crystal; case; functional; remark; result
two-atom system of uncharged Sc and Rb in free space; lowest electronic state found, classical scattering by the repulsive part of the potential, by centre-of-mass energy; scalar-relativistic ωB97M-V; not checked against measurements; "diffusion cross-section Q⁽¹⁾ at E = 100 eV 4.39 Å²; diffusion cross-section Q⁽¹⁾ at E = 300 eV 2.55 Å²; diffusion cross-section Q⁽¹⁾ at E = 1000 eV 1.26 Å²; diffusion cross-section Q⁽¹⁾ at E = 3000 eV 0.606 Å²"
an isolated pair of neutral Xe and Pt atoms; lowest electronic state found, classical scattering by the repulsive part of the potential, by centre-of-mass energy; scalar-relativistic PBE0; not checked against measurements; "diffusion cross-section Q⁽¹⁾ at E = 100 eV 5.76 Å²; diffusion cross-section Q⁽¹⁾ at E = 300 eV 3.86 Å²; diffusion cross-section Q⁽¹⁾ at E = 1000 eV 2.26 Å²; diffusion cross-section Q⁽¹⁾ at E = 3000 eV 1.27 Å²"
two-atom system of uncharged Cr and In in free space; lowest electronic state found, classical scattering by the repulsive part of the potential, by centre-of-mass energy; scalar-relativistic MP2; "not checked against measurements; less sure, as one determinant describes the pair poorly"; "diffusion cross-section Q⁽¹⁾ at E = 100 eV 4.48 Å²; diffusion cross-section Q⁽¹⁾ at E = 300 eV 2.67 Å²; diffusion cross-section Q⁽¹⁾ at E = 1000 eV 1.42 Å²; diffusion cross-section Q⁽¹⁾ at E = 3000 eV 0.751 Å²"
two-atom system of uncharged O and Ni in free space; lowest electronic state found, classical scattering by the repulsive part of the potential, by centre-of-mass energy; scalar-relativistic r2SCAN; not checked against measurements; "diffusion cross-section Q⁽¹⁾ at E = 100 eV 2.04 Å²; diffusion cross-section Q⁽¹⁾ at E = 300 eV 1.18 Å²; diffusion cross-section Q⁽¹⁾ at E = 1000 eV 0.595 Å²; diffusion cross-section Q⁽¹⁾ at E = 3000 eV 0.264 Å²"
two-atom system of uncharged Ag and W in free space; lowest electronic state found, classical scattering by the repulsive part of the potential, by centre-of-mass energy; scalar-relativistic LDA; not checked against measurements; "diffusion cross-section Q⁽¹⁾ at E = 100 eV 5.07 Å²; diffusion cross-section Q⁽¹⁾ at E = 300 eV 3.36 Å²; diffusion cross-section Q⁽¹⁾ at E = 1000 eV 1.99 Å²; diffusion cross-section Q⁽¹⁾ at E = 3000 eV 1.13 Å²"
isolated neutral P–P atom pair; lowest electronic state found, classical scattering by the repulsive part of the potential, by centre-of-mass energy; scalar-relativistic MP2; not checked against measurements; "diffusion cross-section Q⁽¹⁾ at E = 100 eV 3.01 Å²; diffusion cross-section Q⁽¹⁾ at E = 300 eV 1.60 Å²; diffusion cross-section Q⁽¹⁾ at E = 1000 eV 0.727 Å²; diffusion cross-section Q⁽¹⁾ at E = 3000 eV 0.298 Å²"
two-atom system of uncharged Nb and Rh in free space; lowest electronic state found, classical scattering by the repulsive part of the potential, by centre-of-mass energy; scalar-relativistic ωB97M-V; not checked against measurements; "diffusion cross-section Q⁽¹⁾ at E = 100 eV 4.43 Å²; diffusion cross-section Q⁽¹⁾ at E = 300 eV 2.98 Å²; diffusion cross-section Q⁽¹⁾ at E = 1000 eV 1.76 Å²; diffusion cross-section Q⁽¹⁾ at E = 3000 eV 0.942 Å²"
two-atom system of uncharged He and Re in free space; lowest electronic state found, classical scattering by the repulsive part of the potential, by centre-of-mass energy; scalar-relativistic MP2; not checked against measurements; "diffusion cross-section Q⁽¹⁾ at E = 100 eV 1.71 Å²; diffusion cross-section Q⁽¹⁾ at E = 300 eV 0.903 Å²; diffusion cross-section Q⁽¹⁾ at E = 1000 eV 0.391 Å²; diffusion cross-section Q⁽¹⁾ at E = 3000 eV 0.157 Å²"
an isolated pair of neutral S and Te atoms; lowest electronic state found, classical scattering by the repulsive part of the potential, by centre-of-mass energy; scalar-relativistic MP2; not checked against measurements; "diffusion cross-section Q⁽¹⁾ at E = 100 eV 4.45 Å²; diffusion cross-section Q⁽¹⁾ at E = 300 eV 2.63 Å²; diffusion cross-section Q⁽¹⁾ at E = 1000 eV 1.35 Å²"
two-atom system of uncharged Mg and Ba in free space; lowest electronic state found, classical scattering by the repulsive part of the potential, by centre-of-mass energy; scalar-relativistic ωB97M-V; not checked against measurements; "diffusion cross-section Q⁽¹⁾ at E = 100 eV 4.41 Å²; diffusion cross-section Q⁽¹⁾ at E = 300 eV 2.40 Å²; diffusion cross-section Q⁽¹⁾ at E = 1000 eV 1.19 Å²; diffusion cross-section Q⁽¹⁾ at E = 3000 eV 0.558 Å²"
two-atom system of uncharged K and Ge in free space; lowest electronic state found, classical scattering by the repulsive part of the potential, by centre-of-mass energy; scalar-relativistic LDA; not checked against measurements; "diffusion cross-section Q⁽¹⁾ at E = 100 eV 3.76 Å²; diffusion cross-section Q⁽¹⁾ at E = 300 eV 2.16 Å²; diffusion cross-section Q⁽¹⁾ at E = 1000 eV 1.07 Å²; diffusion cross-section Q⁽¹⁾ at E = 3000 eV 0.528 Å²"
two-atom system of uncharged Si and Sn in free space; lowest electronic state found, classical scattering by the repulsive part of the potential, by centre-of-mass energy; scalar-relativistic Hartree-Fock; "not checked against measurements; the basis may hold a barely bound electron too tightly"; diffusion cross-section Q⁽¹⁾ at E = 3000 eV 0.585 Å²
two-atom system of uncharged Mn and Ni in free space; lowest electronic state found, classical scattering by the repulsive part of the potential, by centre-of-mass energy; scalar-relativistic PBE0; not checked against measurements; "diffusion cross-section Q⁽¹⁾ at E = 100 eV 3.07 Å²; diffusion cross-section Q⁽¹⁾ at E = 300 eV 1.91 Å²; diffusion cross-section Q⁽¹⁾ at E = 1000 eV 1.03 Å²; diffusion cross-section Q⁽¹⁾ at E = 3000 eV 0.550 Å²"
an isolated pair of neutral Cu and Pt atoms; lowest electronic state found, classical scattering by the repulsive part of the potential, by centre-of-mass energy; scalar-relativistic LDA; not checked against measurements; "diffusion cross-section Q⁽¹⁾ at E = 100 eV 4.31 Å²; diffusion cross-section Q⁽¹⁾ at E = 300 eV 2.82 Å²; diffusion cross-section Q⁽¹⁾ at E = 1000 eV 1.63 Å²; diffusion cross-section Q⁽¹⁾ at E = 3000 eV 0.921 Å²"
an isolated pair of neutral C and Cd atoms; lowest electronic state found, classical scattering by the repulsive part of the potential, by centre-of-mass energy; scalar-relativistic PBE0; not checked against measurements; "diffusion cross-section Q⁽¹⁾ at E = 100 eV 2.59 Å²; diffusion cross-section Q⁽¹⁾ at E = 300 eV 1.50 Å²; diffusion cross-section Q⁽¹⁾ at E = 1000 eV 0.734 Å²; diffusion cross-section Q⁽¹⁾ at E = 3000 eV 0.320 Å²"
an isolated pair of neutral Mo and Re atoms; lowest electronic state found, classical scattering by the repulsive part of the potential, by centre-of-mass energy; scalar-relativistic CCSD(T); not checked against measurements; "diffusion cross-section Q⁽¹⁾ at E = 100 eV 4.67 Å²; diffusion cross-section Q⁽¹⁾ at E = 300 eV 3.21 Å²; diffusion cross-section Q⁽¹⁾ at E = 1000 eV 1.93 Å²; diffusion cross-section Q⁽¹⁾ at E = 3000 eV 1.08 Å²"
an isolated pair of neutral C and In atoms; lowest electronic state found, classical scattering by the repulsive part of the potential, by centre-of-mass energy; scalar-relativistic ωB97M-V; not checked against measurements; "diffusion cross-section Q⁽¹⁾ at E = 100 eV 2.68 Å²; diffusion cross-section Q⁽¹⁾ at E = 300 eV 1.54 Å²; diffusion cross-section Q⁽¹⁾ at E = 1000 eV 0.748 Å²; diffusion cross-section Q⁽¹⁾ at E = 3000 eV 0.325 Å²"
two-atom system of uncharged Pd and Ta in free space; lowest electronic state found, classical scattering by the repulsive part of the potential, by centre-of-mass energy; scalar-relativistic CCSD(T); "not checked against measurements; less sure, as one determinant describes the pair poorly"; "diffusion cross-section Q⁽¹⁾ at E = 100 eV 4.85 Å²; diffusion cross-section Q⁽¹⁾ at E = 300 eV 3.26 Å²; diffusion cross-section Q⁽¹⁾ at E = 1000 eV 1.95 Å²; diffusion cross-section Q⁽¹⁾ at E = 3000 eV 1.11 Å²"